Relaxed structures from a DFT study of Si on an inner site of N in free-standing monolayer WSi2N4

They can include metastable forms and reference structures, such as a clean host or a free molecule. Learned potentials proposed many of the starting structures, and made any amorphous part.

A slab (N143Si73W36, charge +1, net moment 2 μB), relaxed in HSE06:
252
Lattice="17.3367 0 0 -8.6683 15.014 0 0 0 23" pbc="T T F"
N 1.452 0.832 7.896
N 4.346 0.827 7.897
N 7.227 0.832 7.915
N 10.109 0.832 7.915
N 12.99 0.828 7.897
N 15.884 0.832 7.897
N -0.001 3.346 7.898
N 2.891 3.338 7.917
N 5.779 3.336 7.919
N 8.668 3.336 7.917
N 11.557 3.336 7.919
N 14.445 3.338 7.917
N -1.446 5.85 7.904
N 1.445 5.849 7.905
N 4.334 5.839 7.919
N 7.223 5.839 7.918
N 10.112 5.839 7.918
N 13.002 5.84 7.919
N -2.891 8.344 7.917
N 0 8.345 7.918
N 2.89 8.344 7.918
N 5.779 8.342 7.919
N 8.668 8.342 7.918
N 11.557 8.342 7.919
N -4.333 10.843 7.918
N -1.444 10.843 7.917
N 1.444 10.843 7.917
N 4.333 10.843 7.918
N 7.224 10.845 7.922
N 10.113 10.845 7.922
N -5.77 13.341 7.904
N -2.885 13.342 7.916
N 0 13.343 7.915
N 2.885 13.343 7.917
N 5.77 13.342 7.906
N 8.668 13.345 7.913
Si 0 1.671 8.377
Si 2.9 1.662 8.379
Si 5.783 1.666 8.398
Si 8.668 1.668 8.401
Si 11.554 1.666 8.398
Si 14.436 1.662 8.381
Si -1.444 4.18 8.39
Si 1.443 4.179 8.391
Si 4.335 4.171 8.406
Si 7.224 4.171 8.403
Si 10.112 4.171 8.403
Si 13.001 4.171 8.406
Si -2.89 6.676 8.4
Si 0 6.677 8.399
Si 2.889 6.675 8.401
Si 5.779 6.673 8.404
Si 8.668 6.674 8.403
Si 11.557 6.673 8.404
Si -4.335 9.176 8.403
Si -1.445 9.176 8.403
Si 1.445 9.176 8.403
Si 4.334 9.176 8.404
Si 7.224 9.176 8.405
Si 10.112 9.176 8.405
Si -5.777 11.678 8.402
Si -2.888 11.676 8.402
Si 0 11.677 8.402
Si 2.888 11.676 8.403
Si 5.777 11.678 8.403
Si 8.668 11.679 8.408
Si -7.216 14.178 8.382
Si -4.329 14.178 8.398
Si -1.443 14.178 8.4
Si 1.442 14.178 8.401
Si 4.329 14.178 8.398
Si 7.216 14.178 8.384
N 2.947 1.633 10.114
N 14.389 1.631 10.115
N -0.001 1.669 10.102
N 5.789 1.665 10.138
N 8.668 1.668 10.139
N 11.547 1.665 10.138
N -1.44 4.22 10.125
N 1.44 4.216 10.126
N 4.337 4.173 10.144
N 7.225 4.172 10.141
N 10.111 4.172 10.141
N 12.998 4.173 10.144
N -2.892 6.679 10.14
N 0 6.678 10.142
N 2.891 6.678 10.141
N 5.78 6.674 10.142
N 8.668 6.675 10.141
N 11.556 6.674 10.142
N -4.335 9.177 10.141
N -1.445 9.177 10.141
N 1.445 9.177 10.141
N 4.335 9.176 10.141
N 7.225 9.177 10.143
N 10.111 9.177 10.143
N -5.776 11.676 10.142
N -2.888 11.676 10.14
N 0 11.677 10.14
N 2.888 11.676 10.141
N 5.776 11.677 10.143
N 8.668 11.679 10.148
N -7.197 14.159 10.119
N -4.328 14.176 10.14
N -1.441 14.177 10.139
N 1.441 14.177 10.139
N 4.328 14.176 10.141
N 7.199 14.161 10.122
W 1.517 2.516 11.309
W 15.818 2.52 11.31
W 8.672 14.961 11.311
W 2.901 0.002 11.381
W 8.668 -0.001 11.379
W 14.434 0.003 11.382
W 4.351 2.498 11.382
W 7.227 2.502 11.378
W 10.108 2.502 11.378
W 12.984 2.499 11.381
W -2.892 5.016 11.383
W -0.001 5.016 11.382
W 2.891 5.014 11.384
W 5.781 5.005 11.381
W 8.668 5.007 11.38
W 11.554 5.005 11.381
W -4.337 7.511 11.38
W -1.447 7.511 11.38
W 1.447 7.511 11.38
W 4.336 7.51 11.38
W 7.223 7.508 11.381
W 10.112 7.508 11.381
W -5.779 10.008 11.38
W -2.889 10.009 11.38
W 0 10.011 11.38
W 2.888 10.009 11.381
W 5.779 10.009 11.381
W 8.668 10.011 11.383
W -7.216 12.51 11.388
W -4.331 12.508 11.38
W -1.444 12.51 11.38
W 1.444 12.51 11.38
W 4.331 12.509 11.38
W 7.216 12.511 11.388
W -2.881 15.01 11.378
W 2.881 15.011 11.379
N 2.905 1.657 12.637
N 5.791 1.664 12.619
N 8.668 1.668 12.619
N 11.545 1.665 12.619
N 14.43 1.658 12.637
N -1.446 4.174 12.632
N 1.444 4.17 12.632
N 4.336 4.171 12.619
N 7.225 4.171 12.619
N 10.111 4.171 12.619
N 12.999 4.172 12.619
N -2.893 6.68 12.62
N 0 6.678 12.618
N 2.892 6.68 12.62
N 5.779 6.673 12.62
N 8.668 6.674 12.621
N 11.556 6.674 12.62
N -4.335 9.176 12.62
N -1.445 9.177 12.62
N 1.445 9.177 12.62
N 4.334 9.176 12.62
N 7.224 9.176 12.621
N 10.112 9.176 12.621
N -5.773 11.673 12.62
N -2.888 11.676 12.62
N 0 11.677 12.62
N 2.888 11.676 12.62
N 5.773 11.673 12.62
N 8.668 11.681 12.623
N -7.227 14.198 12.637
N -4.329 14.178 12.618
N -1.442 14.177 12.62
N 1.441 14.177 12.62
N 4.328 14.178 12.618
N 7.229 14.2 12.637
Si -0.006 1.754 12.86
Si 2.893 1.659 14.393
Si 5.785 1.666 14.355
Si 8.668 1.667 14.356
Si 11.55 1.666 14.355
Si 14.443 1.659 14.393
Si -1.445 4.176 14.389
Si 1.444 4.176 14.388
Si 4.335 4.169 14.355
Si 7.224 4.17 14.357
Si 10.112 4.17 14.357
Si 13.001 4.17 14.355
Si -2.893 6.678 14.355
Si 0 6.679 14.358
Si 2.892 6.678 14.355
Si 5.779 6.672 14.357
Si 8.668 6.673 14.358
Si 11.557 6.672 14.357
Si -4.335 9.175 14.357
Si -1.445 9.176 14.358
Si 1.445 9.176 14.358
Si 4.334 9.175 14.357
Si 7.224 9.175 14.358
Si 10.112 9.175 14.358
Si -5.775 11.672 14.356
Si -2.888 11.675 14.358
Si 0 11.677 14.358
Si 2.887 11.675 14.358
Si 5.775 11.672 14.356
Si 8.668 11.678 14.36
Si -7.216 14.181 14.396
Si -4.326 14.176 14.357
Si -1.442 14.178 14.358
Si 1.442 14.178 14.358
Si 4.326 14.176 14.357
Si 7.216 14.181 14.396
N 4.349 0.828 14.845
N 7.227 0.832 14.844
N 10.109 0.832 14.844
N 12.986 0.828 14.845
N 5.779 3.334 14.841
N 8.668 3.336 14.843
N 11.557 3.335 14.841
N 4.333 5.838 14.842
N 7.223 5.838 14.844
N 10.113 5.838 14.843
N 13.003 5.838 14.842
N -1.449 5.852 14.842
N 1.448 5.851 14.842
N -2.891 8.344 14.844
N 0 8.345 14.844
N 2.89 8.344 14.844
N 5.779 8.34 14.843
N 8.668 8.341 14.845
N 11.557 8.34 14.843
N -4.332 10.841 14.844
N -1.444 10.843 14.844
N 1.444 10.843 14.844
N 4.332 10.841 14.844
N 7.223 10.844 14.844
N 10.114 10.844 14.844
N -5.768 13.335 14.841
N -2.885 13.342 14.843
N 0 13.343 14.845
N 2.884 13.342 14.844
N 5.768 13.336 14.84
N 2.889 3.334 14.856
N 14.447 3.334 14.856
N 8.668 13.347 14.86
Si -0.001 1.656 14.964
N 1.523 0.785 15.104
N 15.812 0.785 15.104
N 0 3.422 15.087
